{"formula": "Ti3IrCo2", "sg": "P4/mmm", "xc": "BLYP", "electronic DOS in a window of about ±0.2 eV centered on the Fermi energy [states/eV per atom]": 1.166, "spin polarisation in the vicinity of the Fermi level [%]": 1.49, "largest local spin magnetic moment μ_spin [Bohr magnetons]": 0.612}